First-principles data

1. CHf3In (Cmcm): DFT-PBEsol (remark: without LO-TO splitting) highest-frequency Γ mode without LO–TO splitting 606 cm^-1
2. In5Zn (Pmma): MACE-MPA-0 (machine-learned potential) (remark: without LO-TO splitting) highest-frequency Γ mode without LO–TO splitting 135 cm^-1
3. Ti2SiAsTe2 (P-4m2): rVV10 (remark: without LO-TO splitting) highest-frequency Γ mode without LO–TO splitting 330 cm^-1
4. Pb4Se3SrTe2 (Cm): PET-OMat-S (machine-learned potential) (remark: without LO-TO splitting) highest-frequency Γ mode without LO–TO splitting 159 cm^-1
5. TiZr2Cu (P4mm): DFT-PBEsol (remark: without LO-TO splitting) highest-frequency Γ mode without LO–TO splitting 238 cm^-1
6. AgNi3Al4 (P4/mmm): DFT-HSE06 (remark: without LO-TO splitting) highest-frequency Γ mode without LO–TO splitting 372 cm^-1
7. Cr2Os (Fd-3m): DFT-PBEsol (remark: without LO-TO splitting) highest-frequency Γ mode without LO–TO splitting 453 cm^-1
8. Al2As3In4P3 (P3m1): GFN1-xTB (tight binding) (remark: without LO-TO splitting) highest-frequency Γ mode without LO–TO splitting 405 cm^-1
9. O2Sc6TiZr (Cm): DFT-PBEsol (remark: without LO-TO splitting) highest-frequency Γ mode without LO–TO splitting 481 cm^-1
10. TaNbIr (Fmmm): DFT-HSE06 (remark: without LO-TO splitting) highest-frequency Γ mode without LO–TO splitting 249 cm^-1
11. LaFeC2 (Cc): PET-OMat-S (machine-learned potential) (remark: without LO-TO splitting) highest-frequency Γ mode without LO–TO splitting 1217 cm^-1
12. La8Y2Sb2SeS3 (C2/m): PET-OMat-S (machine-learned potential) (remark: without LO-TO splitting) highest-frequency Γ mode without LO–TO splitting 265 cm^-1